compound; case; functional; remark; unsigned ¹¹⁵In QCC (C_Q), avg. of 7 In sites [MHz]; unsigned quadrupolar coupling C_Q of the ¹¹⁵In nucleus, lowest value among 7 sites where the species is In [MHz]; ¹¹⁵In quadrupole coupling e²qQ/h (C_Q), largest magnitude among 7 sites occupied by In [MHz]; variability (1 SD) in the magnitude of the ¹¹⁵In QCC (C_Q) across 7 In-occupied sites [MHz]; size of the quadrupole coupling C_Q of ¹¹⁵In, mean over the 3 sites where it's bonded to 4 O and 1 H [MHz]; size of the quadrupole coupling C_Q of ¹¹⁵In, mean over the 3 sites where it's bonded to 5 O and 1 H [MHz]
amorphous In-Ga oxide (In:Ga = 1:1); nearest metal to an H on metal at an O vacancy holding one H (charge +1); DFT-r2SCAN; "such values missed their lab check, which had only other elements; a learned potential made the glass; some sites aren't minima in HSE06; some sites include a lasting rearrangement of the glass"; 252; 205; 383; 65; 222; 237